DFT results

Compound  Symmetry  Functional  Remark  Result
LiNbO3-type magnesium metasilicate  -  r2SCAN  -  orientationally averaged effective hole mass (harmonic average) 1.786 m₀
barium fluorotitanate  Cmme, orthorhombic  r²SCAN+D3(BJ)  doubtful  orientationally averaged effective hole mass (harmonic average) 2.260 m₀
Gd3YO4F4  Cm, monoclinic  HSE06  doubtful  orientationally averaged effective hole mass (harmonic average) 2.829 m₀
Cs2BaCl4  I4/mmm, tetragonal  LDA  doubtful  orientationally averaged effective hole mass (harmonic average) 3.639 m₀
Ba3BeN2O  P4/mmm, tetragonal  TPSS  doubtful  orientationally averaged effective hole mass (harmonic average) 0.881 m₀
Na2LiAgAu2C6  C2, monoclinic  r2SCAN  -  orientationally averaged effective hole mass (harmonic average) 1.075 m₀; frequency of the highest optical mode at Γ in the computed cell 2022 cm-1; energy relative to the composition-weighted average of Na2LiAg3C6 and Na2LiAu3C6 in their R32 forms -1.836 meV atom⁻¹
Cu2ZnHfS4  I-42m, tetragonal  PBEsol  doubtful  orientationally averaged effective hole mass (harmonic average) 1.676 m₀
Al3PAs2  P3m1, trigonal  PBEsol  -  orientationally averaged effective hole mass (harmonic average) 0.275 m₀; Hill shear modulus 41.40 GPa; Young's modulus E in the Hill approximation 105.3 GPa; second-order elastic constant C11 140.1 GPa; second-order elastic constant C12 49.52 GPa
Pb3Sn3Se2Te4  C2/m, monoclinic  mBEEF  -  orientationally averaged effective hole mass (harmonic average) 0.075 m₀
Bi2As3P3S12  Pm, monoclinic  rVV10  doubtful: two programs disagree under rVV10  orientationally averaged effective hole mass (harmonic average) 1.530 m₀
TaBiV2O10  Amm2  LDA+U  -  orientationally averaged effective hole mass (harmonic average) 1.836 m₀
Cs2ThBrCl4I  I4mm  r2SCAN  -  orientationally averaged effective hole mass (harmonic average) 1.347 m₀; frequency of the highest optical mode at Γ in the computed cell 285.1 cm-1
MgCdZn4Se2Te4  C222, orthorhombic  r2SCAN  -  orientationally averaged effective hole mass (harmonic average) 0.285 m₀; frequency of the highest optical mode at Γ in the computed cell 288.2 cm-1; energy relative to the composition-weighted average of CdZn2SeTe2 and MgZn2SeTe2 in their I-4m2 forms -0.513 meV atom⁻¹
BeAlSiPN2  Cc, monoclinic  PBEsol  -  orientationally averaged effective hole mass (harmonic average) 0.840 m₀; Hill shear modulus 98.52 GPa; Young's modulus E in the Hill approximation 245.8 GPa; frequency of the highest optical mode at Γ in the computed cell 754.4 cm-1; energy relative to the composition-weighted average of BeAlSiN3 and BeAlSiP3 in their Cc forms 185.0 meV atom⁻¹; ν_H 0.247
TiSi3C4  R3m  LAK  -  orientationally averaged effective hole mass (harmonic average) 0.691 m₀
CsRbHfBr6  I-4  TM  doubtful  orientationally averaged effective hole mass (harmonic average) 1.170 m₀; energy relative to the composition-weighted average of Rb2HfBr6 and Cs2HfBr6 in their I4/m forms 1.319 meV atom⁻¹
LiAgTeBr6  R3, rhombohedral  r²SCAN+D3(BJ)  doubtful  orientationally averaged effective hole mass (harmonic average) 2.394 m₀
LiRbKSb  F-43m, cubic  r2SCAN  doubtful  orientationally averaged effective hole mass (harmonic average) 1.764 m₀
BaCd2S3  Immm, orthorhombic  HSEsol  doubtful  orientationally averaged effective hole mass (harmonic average) 0.533 m₀
SrMgTi2N4  P4mm, tetragonal  PBEsol  -  orientationally averaged effective hole mass (harmonic average) 0.360 m₀
K4SSe  C2/m, monoclinic  LDA  doubtful  orientationally averaged effective hole mass (harmonic average) 1.004 m₀
BaMnSO  P21/m, monoclinic  PBEsol  doubtful  orientationally averaged effective hole mass (harmonic average) 2.899 m₀
Zn4AsPN6  Cm, monoclinic  r2SCAN  -  orientationally averaged effective hole mass (harmonic average) 0.867 m₀; frequency of the highest optical mode at Γ in the computed cell 949.0 cm-1; energy relative to the composition-weighted average of Zn2PN3 and Zn2AsN3 in their Cmc21 forms 3.819 meV atom⁻¹
Sn4AsIBr4  Cm, monoclinic  r2SCAN  -  orientationally averaged effective hole mass (harmonic average) 0.191 m₀; frequency of the highest optical mode at Γ in the computed cell 161.8 cm-1; energy relative to the composition-weighted average of Sn4AsI5 and Sn4AsBr5 in their C2/m forms -0.078 meV atom⁻¹